Computed values

indium zinc oxide (amorphous, 5 In per 1 Zn), In atom (bonded to 5 O; 2.69 Å from the defect) at interstitial H (charge -1; as a hydroxyl; nearest metals In at 2.6 Å, In at 2.6 Å, In at 2.7 Å, Zn at 2.9 Å and In at 2.9 Å) / r2SCAN (remark: such values missed their lab check, which had only other elements; a learned potential made the glass; it may ionize in a larger cell; metals trap two of the electrons, and in HSE06 such forms are almost never as stable as charge +1; includes a lasting rearrangement of the glass) / quadrupole coupling C_Q of ¹¹⁵In 117 MHz / field-gradient asymmetry η 0.60
RhSi [Pnma, No. 62], substitutional La impurity at the Si site, rich limits set by the pure elements or spontaneous vacancies, ignoring other compounds / RPBE on r²SCAN geometries (remark: not checked against measurements; may not be converged with the cell's size) / solution energy (Rh-rich, La from bulk La) 1.23 eV / solution energy (Si-rich, La from bulk La) 2.81 eV